Computed values

The (11-20) surface of NbMoN2 [P-6m2] (4.4 Å film) was studied in AM05, where its work function Φ equals 3.7 eV. Within GGA-PBEsol, a neutral In vacancy in CuIn2O4 [I41/amd] (28-atom cell) is found to have a mean outward relaxation of the nearest neighbours around the defect of 0.178 Å and a maximum change in position of a host atom of 0.231 Å. Within GGA-PBEsol, a neutral As-on-In antisite in Al2 As1 In1 P2 [Imm2] (supercell size: 30 atoms, reference: pure elements) is found to have an energy of formation of 1.6 eV. S substituting for Cl in Ca3AsCl3 [Pm-3m] (1 in 12) was studied in GGA-PBEsol, where its substitution energy equals 2.1 eV. Within PW91, the (110) surface of tetragonal WSi2 [I4/mmm] (9.1 Å film) is found to have a work function Φ of 4.4 eV. As measured, WSi2 (I4/mmm) has a work function of 4.62 eV. Within GGA-PBE, a (100)-oriented surface of La1 O8 V2 Y1 [I-4m2] (7.3-Å-thick slab) (remark: doubtful: it includes the strain energy of another functional's geometry) is found to have a surface energy of 0.4 J m⁻². Hf1 Se6 Sn1 Zr1 [P312] was studied in PBE+D3(BJ), where its cell volume per atom equals 25 Å^3/atom. Within HSE06+D3(BJ), a (10-11)-oriented surface of ilmenite-type NaNbO3 (8.9-Å-thick slab) is found to have an IP of 7.5 eV. A (100)-oriented surface of Mo1 Si6 W2 [C2/m] (5.9-Å-thick slab) was studied in LDA (remark: doubtful: it includes the strain energy of another functional's geometry), where its surface energy equals 2.9 J m⁻². Within PET-OMAD-S (machine-learned potential), K2AlInTe4 [I-42m] is found to have a GH of 12.32 GPa, a Young's modulus E in the Hill approximation of 30.41 GPa, a highest zone-center phonon frequency of the computed cell of 293.2 cm⁻¹, an energy of mixing ΔE_mix (reference states: KInTe2 and KAlTe2, both in space group I4/mcm) of 2.908 meV atom⁻¹, a Hill-averaged Poisson ratio of 0.235 and a polycrystalline longitudinal sound velocity of 2.747 km s⁻¹. A nanosheet of ordered InTe0.5Se0.5 [Cm] (1L nanosheet) was studied in r²SCAN+D3(BJ) (remark: doubtful), where its electron affinity (EA) equals 4.0 eV. Within r²SCAN+rVV10, a vanadium atom occupying a Nb lattice site (next to 4 S and 2 Se) in Nb1 S1 Se3 W1 [Pmm2] (1 in every 4 substituted) is found to have a length of lattice vector a of 3.334 Å, a b-axis lattice constant of 12.79 Å, a unit cell dimension c of 5.778 Å, an average distance from the dopant site to its 6 nearest neighbors of 2.435 Å and a change in cell volume per atom of -1.261 %. Within r²SCAN, a (110)-oriented surface of Co3 Ir1 Ru1 [I4mm] (3.7-Å-thick slab) is found to have an average DOS within approximately ±0.2 eV of the Fermi level of 1.074 states/eV per atom, an electron spin polarization in an energy window around EF of -17.95 % and a highest spin moment of any atom of 1.951 μ_B. A neutral Al vacancy in AlBSb2 [R3m] (28-atom cell) was studied in r²SCAN, where its mean outward relaxation of the nearest neighbours around the defect equals -0.316 Å and its maximum change in position of a host atom equals 0.410 Å. A neutral Hf vacancy in HfZrO4 [P21/m] (24-atom cell) was studied in GGA-PBEsol (remark: doubtful), where its highest spin moment of any atom equals 0.627 μ_B. A (100)-oriented surface of ordered ZnS0.8Te0.2 [I-4m2] (7.9-Å-thick slab) was studied in GGA-PBE, where its calculated energy gap equals 1.4 eV. A neutral Ge-on-Sn antisite (next to 3 Ge and 1 Sn) in Ge2 Sn1 [P-6m2] (supercell of 36 atoms, under tin-rich conditions) was studied in PET-OMat-S (machine-learned potential), where its energy of formation equals -0.1 eV. Within PET-OMat-S (machine-learned potential), Rb2CaSnCl5Br [Amm2] is found to have a cell volume per atom of 35 Å^3/atom. Within GGA-PBEsol, the (110) surface of PdSn4 [Ccce] (8.4 Å film) is found to have a mean NN distance of 2.695 Å, a film thickness measured between the outermost atomic centers of 7.329 Å and a shortest nearest-neighbor distance of 2.674 Å. Within r²SCAN+rVV10, a neutral O vacancy (site 3 of 3) in BaPbTi2O6 [Imm2] (30-atom cell, from the pure elements) is found to have an energy of formation of 5.8 eV. A sheet of InGaS2 [P3m1] (1 layer) was studied in r²SCAN+D3(BJ) (remark: doubtful), where its IP equals 6.5 eV. The (100) surface of CaMnBi2 [P4/nmm] (6.8 Å film) was studied in GGA-PBEsol (remark: not the ground state), where its mean NN distance equals 2.910 Å, its film thickness measured between the outermost atomic centers equals 4.747 Å and its shortest nearest-neighbor distance equals 2.556 Å. Within GGA-PBEsol, a (101)-oriented surface of Si1 Ta2 [I4/mcm] (7.8-Å-thick slab) is found to have a surface energy of 2.8 J m⁻². Within r²SCAN, a (10-10)-oriented surface of Au2 Cu1 Sn3 [P-3m1] (3.7-Å-thick slab) (remark: doubtful) is found to have an average DOS within approximately ±0.2 eV of the Fermi level of 0.560 states/eV per atom.